First-principles data

r2SCAN meta-GGA gives orthorhombic CaAgSi2 in #62 an electric field gradient V_zz at Ca of -0.51 ×10²¹ V/m², an EFG asymmetry parameter η at the Ca site of 0.19, a Ca quadrupolar coupling magnitude of 0.500 MHz, a highest pure quadrupole resonance frequency of calcium of 0.107 MHz, an electric field gradient V_zz at Ag of 4.02 ×10²¹ V/m² and an EFG asymmetry parameter η at the Ag site of 0.91.